Calculated properties

trigonal LiIrS2 (P-3m1) | DFT-HSE06 | ΔEf -0.93 eV per atom